Calculated properties

We ran r2SCAN+rVV10 on an M-phase (P21/c) ZrO2 (001) film with 6 layers of metal ions and vacuum on both sides (2×1 cell, bare, doped with 1 Nb for Zr and 1 N for O per 54 Å² cell, dopants in the middle layers) (remark: not checked against measurements) and found that its nearest Nb–N separation is 1.92 Å and its average change in the vectors between bonded atoms far from any dopant is 0.02 Å.